First-principles data

Task: estimate the PBEsol on rescaled r2SCAN geometries result for He migration by the interstitial mechanism in Ni2Si (space group Pnma) (remark: not checked against measurements; an unconverged hop may be higher).
Answer: migration energy Em along [010] excluding zero-point energy 0.31 eV and migration energy Em along [010] including r2SCAN ZPE 0.26 eV

Q: What does RPBE on rescaled r2SCAN geometries give for Heᵢ migration in RhSi (space group Pnma) (on the way He takes a site of Si and pushes that atom out) (remark: not checked against measurements)?
A: The migration energy Em along [010] excluding zero-point energy is 0.84 eV and the migration energy Em along [010] including r2SCAN ZPE is 0.78 eV.